1. w-aluminum nitride, Cl-on-N substitution, charge -1, spin 1/2, about Cs symmetry, nucleus: Al with 3 N at 1.89 to 1.99 Å and 1 Cl at 2.31 Å, with the most spin: PBEsol on HSE06 geometries ²⁷Al quadrupolar coupling constant 6.09 MHz, Voronoi atomic spin population ρ 0.192 electrons
2. θ-alumina, F-on-O substitution, charge 0, spin 1/2, on the O site with 3 Al at a mean 1.79 Å, about Cs symmetry, nucleus: Al with 3 O at 1.75 to 1.81 Å and 1 F at 1.97 Å, with the most spin, mean of 2 alike: HSE06 hybrid DFT (remark: this charge is never the stable one) ²⁷Al quadrupolar coupling constant 16.7 MHz, ηQ 0.28, Voronoi atomic spin population ρ 0.286 electrons, s contribution to the site's PAW-sphere spin magnetisation 0.056 electrons, local p-channel spin population (PAW-sphere projection) 0.061 electrons, integrated d spin density inside the atomic PAW sphere 0.020 electrons